Calculated properties

NiTe in R3m, (11-20) surface, no spin
functional: r²SCAN
surface energy: 0.5 J/m²

Lu$_{2}$Sr$_{3}$Si$_{3}$O$_{12}$ (110) in Ia-3d, no. 230
functional: r²SCAN
remark: perhaps lowered by a distortion
surface energy: 2.0 J/m²

SnZrO$_{4}$ (010) in P2/c, no. 13
functional: GGA-PBEsol
surface energy: 1.3 J/m²

pyrite-type nickel diphosphide (100), no spin
functional: DFT-LDA
surface energy: 1.4 J/m²